Simulation summary

With r2SCAN, we obtain for an extra H atom in amorphous TaC (mean over cells, at the highest saddle of the easiest endless path) (remark: a learned potential made the glass) a distance from H to the nearest host atom of 1.54 Å and a coordination number of H of 3.3.

With r2SCAN, we obtain for one hydrogen atom introduced into the amorphous Ta50C25N25 structure (mean over cells, at the highest saddle of the easiest endless path) (remark: a learned potential made the glass) a distance from H to the nearest host atom of 1.77 Å and a coordination number of H of 4.3.